[RPBE on r2SCAN geometries] IrSi in Pnma, W_Ir (remark: not checked against measurements): solution energy (against bulk W and bulk Ir) = 1.66 eV
[PBEsol on r2SCAN geometries] RhSi in Pnma, Na_Si, Δμ_i ≤ 0 and vacancy E_f ≥ 0 as the only bounds on the rich limits, no limits from other compounds (remark: not checked against measurements): solution energy (Rh-rich, Na from bulk Na) = 1.83 eV, solution energy (Si-rich, Na from bulk Na) = 3.60 eV
[HSE06 on r2SCAN geometries] an extra Ir atom in hydrogenated amorphous silicon carbonitride (SiCN:H) with 21% H, charge +2, Fermi level at mid-gap, mean over cells' lowest sites (remark: not checked against measurements; the glass is a bond-switching model; the guest binds to a flaw of the glass in some cells; the glass settled further in some cells; an electronic state is unsure): solution energy (against a free Ir atom) = -5.11 eV
[DFT (r2SCAN)] Pd2Si in P-62m, Nb_i (remark: not checked against measurements; a lower, disordered structure isn't counted): solution energy (against bulk Nb) = 1.35 eV
[DFT (r2SCAN)] iridium interstitial in amorphous Ta3N5, -1 charge state, Fermi level at the middle of the gap, averaged over supercells using the most stable site in each (remark: not checked against measurements; a learned potential made the glass; charge or spin leaves the guest in some cells): solution energy (against bulk Ir) = 1.37 eV, solution energy (against a free Ir atom) = -5.73 eV
[DFT (r2SCAN)] ZrSi2 in Cmcm, substitutional vanadium on the silicon site, energetically preferred site among the inequivalent ones (remark: not checked against measurements): solution energy (against bulk V and bulk Si) = 1.04 eV
[PBEsol on r2SCAN geometries] TiTaN2 in I41/amd, interstitial Si, an ordered alloy (remark: not checked against measurements; it pushes an atom of N off its site): solution energy (against bulk Si) = 8.49 eV
[r2SCAN+rVV10 on r2SCAN geometries] single W atom inserted into the a-Si:H network at 10 at.% H, +1 charge state, Fermi level at the middle of the gap, averaged over supercells using the most stable site in each (remark: not checked against measurements; a learned potential made the glass; charge or spin leaves the guest in some cells): solution energy (against bulk W) = 0.47 eV, solution energy (against a free W atom) = -7.88 eV
[DFT (r2SCAN)] Mo3Si in Pm-3n, interstitial Cu (remark: not checked against measurements): solution energy (against bulk Cu) = 6.04 eV
[PBEsol on r2SCAN geometries] niobium interstitial in amorphous InGaZnO4, +5 charge state, Fermi level at the middle of the gap, averaged over supercells using the most stable site in each (remark: not checked against measurements; a learned potential made the glass): solution energy (against bulk Nb) = -6.72 eV, solution energy (against a free Nb atom) = -14.42 eV
[optB86b-vdW on r2SCAN geometries] CoSi2 in Fm-3m, Rh_Si, Δμ_i ≤ 0 and vacancy E_f ≥ 0 as the only bounds on the rich limits, no limits from other compounds (remark: not checked against measurements): solution energy (Co-rich, Rh from bulk Rh) = 0.08 eV, solution energy (Si-rich, Rh from bulk Rh) = 0.75 eV
[RPBE on rescaled r2SCAN geometries] TiSi in Pnma, Ar trapped at a vacancy of Ti, Ar next to 7 Si and 4 Ti, including the vacancy's formation, Ar taken from Ar gas, removed Ti referred to the pure element (remark: not checked against measurements): solution energy (without zero-point energy) = 9.04 eV, solution energy (with zero-point energy from r2SCAN) = 9.08 eV